## Nb2Co12P7 (P-6, No. 174), neutral Co-on-P antisite defect (next to 9 Co), 42-atom supercell, referenced to the pure elements
DFT-r2SCAN results
remark: doubtful: it includes the strain energy of another functional's geometry
E_f: 2.55 eV

## NbNiGe (Pnma, No. 62)
DFT-r2SCAN results
ΔEf: -0.53 eV atom⁻¹

## BaSr2AlO4F (I4/mcm), In substituting for Sr, 1 in 8
r2SCAN+D3(BJ)-ATM results
computed largest energy gap near the Fermi level: 2.819 eV
computed highest occupied to lowest unoccupied eigenvalue gap: 0.669 eV

## SrZrPd2 (P4/mmm, No. 123)
MACE-MPA-0 (machine-learned potential) results
c44: 25.05 GPa
isotropic Poisson ratio (VRH): 0.301
longitudinal wave velocity of the polycrystalline aggregate: 3.809 km s⁻¹
polycrystalline transverse sound velocity: 2.031 km s⁻¹
Debye temperature derived from elastic moduli: 239.5 K

## Sb2Te3 (antimony telluride) (Fdd2, No. 43)
MS-B86bl results
remark: doubtful: it relaxed to a cell whose proportions differ from the given one's by over 8%
ΔEf: -0.05 eV atom⁻¹
experiment: Sb2Te3 (rhombohedral, R-3m): formation enthalpy -56.5 kJ/mol (298 K)

## IrNiSi (P4/nmm), neutral Si-on-Ni antisite, 24-atom cell
MS-B86bl results
mean density of states in a window of roughly ±0.4 eV centred on EF: 0.596 states/eV per atom

## Mg2ZnO3 (Cmc21), (100) surface, 9.8 Å film
DFT (LDA) results
electron affinity χ: 2.99 eV

## Ti3FeIr2 (P4/mmm, No. 123), (110) facet, thickness t = 8.2 Å
r2SCAN+rVV10 results
remark: doubtful
workfunction: 4.41 eV